Calculated properties

| compound | case | theory | remark | mean electronic dielectric constant |
|---|---|---|---|---|
| monoclinic (P21/c) Hf0.5Zr0.5O2 with La on 3.12% of the cation sites, Y on 3.12% of the cation sites and compensating vacancies on 1.56% of the O sites | stress-free, one quasi-random Hf15Zr15LaYO63 cell | HSE06 | not checked against measurements | 4.34 |
| polar Pca2₁ phase of ZrO2 with 6.25 cat.% Cd and compensating vacancies on 3.12% of O sites | fully relaxed, single Zr30Cd2O62 SQS | r²SCAN+rVV10 | not checked against measurements | 4.99 |
| tetragonal (P42/nmc) ZrO2 with Sc on 3.12% of the cation sites and V on 3.12% of the cation sites | stress-free, one quasi-random Zr30ScVO64 cell | r2SCAN | not checked against measurements | 5.11 |
| Ga-doped m-Hf0.5Zr0.5O2 (P21/c), 6.25 cat% Ga, with 1.56% compensating O vacancies | fully relaxed, single Hf15Zr15Ga2O63 SQS | r²SCAN+rVV10 | not checked against measurements | 4.67 |
| Zn-doped m-ZrO2 (P21/c), 6.25 cat% Zn, with 3.12% compensating O vacancies | fully relaxed, single Zr30Zn2O62 SQS | r²SCAN+rVV10 | not checked against measurements | 4.79 |
| P42/nmc HfO2 containing 12.5 cation% La, 6.25 cation% Ge and compensating vacancies on 3.12% of O sites | fully relaxed, single Hf26La4Ge2O62 SQS | PBEsol | not checked against measurements; the tetragonal cell is distorted, and is tetragonal only on average | 5.03 |
| Hf0.5Zr0.5O2 (polar orthorhombic, No. 29) doped with V on 6.25% of cation sites and N on 3.12% of anion sites | fully relaxed, single Hf15Zr15V2O62N2 SQS | LDA | not checked against measurements | 5.60 |
| P42/nmc HfO2 containing 3.12 cation% Y, 3.12 cation% Sc and compensating vacancies on 1.56% of O sites | fully relaxed, single Hf30YScO63 SQS | PBEsol | not checked against measurements; the tetragonal cell is distorted, and is tetragonal only on average | 5.08 |
| Ce-doped tetragonal HfO2 (P42/nmc) with 6.25% of the cation sites substituted | Hf30Ce2O64 SQS supercell, one configuration, matched to the polar phase's (111) plane at -2% biaxial strain, own lowest-energy orientation | PBEsol | not checked against measurements; the tetragonal cell is distorted, and is tetragonal only on average | 5.17 |
| Hf0.25Zr0.75O2 in the tetragonal P42/nmc phase | fully relaxed, single Zr24Hf8O64 SQS | HSE06 | not checked against measurements | 4.67 |
| P42/nmc tetragonal ZrO2 containing 6.25% lanthanum and 6.25% tantalum on the metal sites | Zr28La2Ta2O64 SQS supercell, one configuration, matched to the polar phase's (001) plane at +2% biaxial strain, own lowest-energy orientation | LDA | not checked against measurements; the tetragonal cell is distorted, and is tetragonal only on average | 5.45 |
| gadolinium- and titanium-doped Pca2_1 HfO2 with the two dopants on 6.25% and 3.12% of the cation sites respectively and 1.56% of the O sites vacant for charge compensation | fully relaxed, single Hf29Gd2TiO63 SQS | r²SCAN+rVV10 | not checked against measurements | 4.73 |
| Zn-doped m-HfO2 (P21/c), 9.38 cat% Zn, with 4.69% compensating O vacancies | fully relaxed, single Hf29Zn3O61 SQS | r²SCAN+rVV10 | not checked against measurements | 4.47 |
| (Gd, Ta) co-doped monoclinic HfO2 (P21/c) with 12.5% Gd and 12.5% Ta on the cation sites | fully relaxed, single Hf24Gd4Ta4O64 SQS | LDA | not checked against measurements | 5.10 |
| tetragonal (P42/nmc) phase of Hf0.5Zr0.5O2 doped with Lu on 6.25% of cation sites, with 1.56% of the O sites vacant for charge compensation | Hf15Zr15Lu2O63 SQS supercell, one configuration, matched to the polar phase's (111) plane at -2% biaxial strain, own lowest-energy orientation | LDA | not checked against measurements | 5.33 |
| polar Pca2₁ phase of HfO2 with 3.12 cat.% Sn | fully relaxed, single Hf31SnO64 SQS | PBEsol | not checked against measurements | 5.14 |